Calculated properties

GW (G₀W₀@PBEsol) gives monoclinic Al4N3F3 (C2, monoclinic) a calculated bandgap energy of 4.88 eV.

r2SCAN predicts that orthorhombic Cr2GeO4F2 (Pnma, orthorhombic) (remark: not the ground state) has a volume per atom of 11.0 A^3/atom.